{"formula": "Cu2Sn4TiZr", "sg": "P4mm, No. 99", "xc": "DFT-r2SCAN", "Ti NQCC (absolute value) [MHz]": 11.1, "highest nuclear quadrupole resonance frequency of titanium [MHz]": 2.38, "copper electric field gradient (V_zz) [×10²¹ V/m²]": 0.27, "EFG asymmetry parameter η at the Cu site": 0.14, "Cu NQCC (absolute value) [MHz]": 1.46, "highest nuclear quadrupole resonance frequency of copper [MHz]": 0.731}
{"formula": "Al5Ba6N", "sg": "R-3c, No. 167", "xc": "DFT-r2SCAN", "N NQCC (absolute value) [MHz]": 0.484, "highest nuclear quadrupole resonance frequency of nitrogen [MHz]": 0.363}
{"formula": "Rb2TcIBr5", "sg": "I4mm", "xc": "r2SCAN+rVV10", "Tc NQCC (absolute value) [MHz]": 2.15, "highest nuclear quadrupole resonance frequency of technetium [MHz]": 0.358, "iodine electric field gradient (V_zz) [×10²¹ V/m²]": 50.2, "EFG asymmetry parameter η at the I site": 0.00, "I NQCC (absolute value) [MHz]": 835, "highest nuclear quadrupole resonance frequency of iodine [MHz]": 251}
{"formula": "AsCsO8V2", "sg": "P-3, No. 147", "xc": "DFT-r2SCAN", "V NQCC (absolute value) [MHz]": 2.08, "highest nuclear quadrupole resonance frequency of vanadium [MHz]": 0.445, "arsenic electric field gradient (V_zz) [×10²¹ V/m²]": 0.194, "EFG asymmetry parameter η at the As site": 0.00, "As NQCC (absolute value) [MHz]": 1.46, "highest nuclear quadrupole resonance frequency of arsenic [MHz]": 0.728}
{"formula": "AlBa2GdSe5", "sg": "P-1, No. 2", "xc": "r2SCAN+rVV10", "Al NQCC (absolute value) [MHz]": 4.53, "highest nuclear quadrupole resonance frequency of aluminum [MHz]": 1.21}
{"formula": "C2ClMgNa3O6", "sg": "Fd-3, No. 203", "xc": "DFT-r2SCAN", "O NQCC (absolute value) [MHz]": 7.87, "highest nuclear quadrupole resonance frequency of oxygen [MHz]": 2.09, "chlorine electric field gradient (V_zz) [×10²¹ V/m²]": 0.75, "EFG asymmetry parameter η at the Cl site": 0.00, "Cl NQCC (absolute value) [MHz]": 1.49, "highest nuclear quadrupole resonance frequency of chlorine [MHz]": 0.743}
{"formula": "B6ClK3O10", "sg": "R3m, No. 160", "xc": "DFT-r2SCAN", "Cl NQCC (absolute value) [MHz]": 2.69, "highest nuclear quadrupole resonance frequency of chlorine [MHz]": 1.34}
{"formula": "Co5MgMnO12", "sg": "P1, No. 1", "xc": "r2SCAN+U+rVV10", "Mn NQCC (absolute value) [MHz]": 22.5, "highest nuclear quadrupole resonance frequency of manganese [MHz]": 6.49}
{"formula": "Ba3Cr2O6", "sg": "R-3c, No. 167", "xc": "r2SCAN+U", "O NQCC (absolute value) [MHz]": 2.46, "highest nuclear quadrupole resonance frequency of oxygen [MHz]": 0.695}
{"formula": "Sc4Zr", "sg": "I4/m, No. 87", "xc": "DFT-r2SCAN", "Zr NQCC (absolute value) [MHz]": 5.49, "highest nuclear quadrupole resonance frequency of zirconium [MHz]": 1.65}
{"formula": "Al2SeTh2", "sg": "R-3m, No. 166", "xc": "r2SCAN+rVV10", "Al NQCC (absolute value) [MHz]": 0.836, "highest nuclear quadrupole resonance frequency of aluminum [MHz]": 0.251, "selenium electric field gradient (V_zz) [×10²¹ V/m²]": -2.74, "EFG asymmetry parameter η at the Se site": 0.00}
{"formula": "CaNiO7P2", "sg": "P-1, No. 2", "xc": "r2SCAN+U", "Ni NQCC (absolute value) [MHz]": 3.10, "highest nuclear quadrupole resonance frequency of nickel [MHz]": 1.77}
{"formula": "BaGaS4Sb", "sg": "P21/m, No. 11", "xc": "r2SCAN+rVV10", "Ga NQCC (absolute value) [MHz]": 20.1, "highest nuclear quadrupole resonance frequency of gallium [MHz]": 10.1, "antimony electric field gradient (V_zz) [×10²¹ V/m²]": -22.3, "EFG asymmetry parameter η at the Sb site": 0.31, "Sb NQCC (absolute value) [MHz]": 293, "highest nuclear quadrupole resonance frequency of antimony [MHz]": 86.2}
{"formula": "BeF6HoK", "sg": "P21/m, No. 11", "xc": "DFT-r2SCAN", "Be NQCC (absolute value) [MHz]": 0.111, "highest nuclear quadrupole resonance frequency of beryllium [MHz]": 0.061}
{"formula": "AlCuMg3PdY3", "sg": "P-6, No. 174", "xc": "DFT-r2SCAN", "Cu NQCC (absolute value) [MHz]": 8.12, "highest nuclear quadrupole resonance frequency of copper [MHz]": 4.06, "aluminum electric field gradient (V_zz) [×10²¹ V/m²]": 1.29, "EFG asymmetry parameter η at the Al site": 0.00, "Al NQCC (absolute value) [MHz]": 4.58, "highest nuclear quadrupole resonance frequency of aluminum [MHz]": 1.37}
{"formula": "Au3Ga2In2", "sg": "C2/m, No. 12", "xc": "DFT-r2SCAN", "Ga NQCC (absolute value) [MHz]": 29.5, "highest nuclear quadrupole resonance frequency of gallium [MHz]": 14.9}